Simulation summary

## Sb2STe2 (P1), Bi_Sb center (site 4 of 6), 1 in every 12 substituted
MACE-MPA-0+D3(BJ) (machine-learned potential) results
substitution energy E_sub: -0.19 eV

## β-Si3N4, O_N center (site 1 of 2), 1 in every 16 substituted
DFT-PBE results
substitution energy E_sub: 1.03 eV